Q: What does DFT (PBE) give for magnesia (biaxially strained by -3.6% in the (111) plane)?
A: The harmonic mean of the directional hole effective masses is 0.867 m₀, the strain energy is 32.74 meV per atom and the mean in-plane stress σ_∥ (positive = tensile) is -15.89 GPa.

Task: estimate the DFT-LDA result for alpha-CsHF2 (I4/mcm).
Answer: harmonic mean of the directional hole effective masses 2.513 m₀

Q: What does PBE+D3 give for K3LiBr4 (Pm-3m)?
A: The harmonic mean of the directional hole effective masses is 1.253 m₀, the G_H is 8.65 GPa, the Young's modulus (Voigt–Reuss–Hill average) is 22.16 GPa, the highest Γ-point phonon frequency of the simulation cell is 150.3 cm^-1, the Voigt-Reuss-Hill Poisson ratio ν_VRH is 0.281 and the longitudinal wave velocity of the polycrystalline aggregate is 3.202 km s⁻¹.

Task: estimate the revPBE+D3 result for cassiterite (stannic oxide) (pressurized to 8 GPa).
Answer: harmonic mean of the directional hole effective masses 1.475 m₀

Q: What does DFT-LDA give for AgSrTeF (P4/nmm) (lattice fixed to that of BaAgTeF)?
A: The harmonic mean of the directional hole effective masses is 0.396 m₀.

Task: estimate the DFT (PBEsol) result for boron nitride (F-43m) (biaxially strained by +2% in the (110) plane).
Answer: harmonic mean of the directional hole effective masses 0.535 m₀, strain energy 14.12 meV per atom and mean in-plane stress σ_∥ (positive = tensile) 19.00 GPa

Task: estimate the DFT (PBE) result for CuAu-type In0.5Ga0.5P (under biaxial strain of +2% in the (001) plane, other dimensions fixed).
Answer: harmonic mean of the directional hole effective masses 0.146 m₀

Task: estimate the PW91 result for antifluorite disodium oxide (remark: doubtful).
Answer: harmonic mean of the directional hole effective masses 1.220 m₀

Task: estimate the r2SCAN meta-GGA result for ordered Sc0.5In0.5N (I-42d).
Answer: harmonic mean of the directional hole effective masses 1.663 m₀

Q: What does revPBE give for carbon (Fd-3m) (biaxially strained by -0.8% in the (001) plane)?
A: The harmonic mean of the directional hole effective masses is 0.340 m₀.
Experiment gives C (diamond, Fd-3m) a hole mass of 1.1 m_e (single crystal, 1e+16 carriers per cm³, 300 K, type IIb, p-type, optical).

Q: What does LDA (VWN) give for NiHfGe (F-43m) (biaxially strained by -1.2% in the (001) plane)?
A: The harmonic mean of the directional hole effective masses is 0.535 m₀.

Q: What does DFT (PBEsol) give for AlBN2 (P3m1) (-1.5% uniaxial strain along [1-100])?
A: The harmonic mean of the directional hole effective masses is 0.848 m₀, the G_H is 146.2 GPa, the Young's modulus (Voigt–Reuss–Hill average) is 369.3 GPa, the strain energy is 2.225 meV per atom and the σ_uniaxial (tensile > 0) is -5.816 GPa.

Q: What does r2SCAN meta-GGA give for TlNaSe2 (R-3m) (remark: doubtful)?
A: The harmonic mean of the directional hole effective masses is 0.716 m₀.

Task: estimate the DFT-LDA result for BP (P-6m2) (remark: doubtful).
Answer: harmonic mean of the directional hole effective masses 0.314 m₀

Task: estimate the DFT (PBE) result for cubic lead difluoride (remark: doubtful).
Answer: harmonic mean of the directional hole effective masses 5.674 m₀

Q: What does DFT (PBE) give for AlGaPSb (Pmm2)?
A: The harmonic mean of the directional hole effective masses is 0.163 m₀.

Q: What does r2SCAN meta-GGA give for chalcopyrite-type LiPN2 (pressurized to 20 GPa)?
A: The harmonic mean of the directional hole effective masses is 1.234 m₀.

Q: What does WC give for ordered Ga0.5Al0.5P (P-4m2) (biaxially strained by -1% in the (001) plane)?
A: The harmonic mean of the directional hole effective masses is 0.268 m₀, the strain energy is 1.733 meV per atom and the mean in-plane stress σ_∥ (positive = tensile) is -1.354 GPa.

Q: What does r2SCAN meta-GGA give for ZrGeC2 (R3m) (remark: doubtful)?
A: The harmonic mean of the directional hole effective masses is 0.988 m₀.

Task: estimate the DFT-LDA result for CdKP (P4/nmm) (remark: doubtful).
Answer: harmonic mean of the directional hole effective masses 0.474 m₀

Task: estimate the PBE+D3(BJ)+SOC result for rock-salt BaS (Fm-3m) (-0.5% biaxial strain in the (001) plane).
Answer: harmonic mean of the directional hole effective masses 0.560 m₀

Task: estimate the DFT-LDA result for AlIn2As3 (I-4m2) (remark: doubtful: the gap is so narrow that the bands may be inverted).
Answer: harmonic mean of the directional hole effective masses 0.054 m₀

Task: estimate the mBJ result for In3P2As (I-4m2).
Answer: harmonic mean of the directional hole effective masses 0.204 m₀

Q: What does DFT (PBEsol) give for disilicon dinitride oxide (Cmc21) (pressurized to 4 GPa) (remark: doubtful)?
A: The harmonic mean of the directional hole effective masses is 3.154 m₀.